DFT results

compound  symmetry  system  functional  result
Ba₄Sb₃  #220  -  r2SCAN meta-GGA  density of states within about 0.4 eV of the Fermi energy 0.957 states/eV per atom
TaW3Se6Te2  P3m1  As substituting for Se (site 6 of 6), 1 in 18  r2SCAN+rVV10+SOC  density of states within about 0.4 eV of the Fermi energy 0.308 states/eV per atom
Cr₃Si₄  #139  -  DFT (PBEsol)  density of states within about 0.4 eV of the Fermi energy 0.387 states/eV per atom
Tl₂RuCl₂Br₄(110) surface  #12  11.3 Å thick  HSE06 hybrid DFT  calculated energy gap 1.22 eV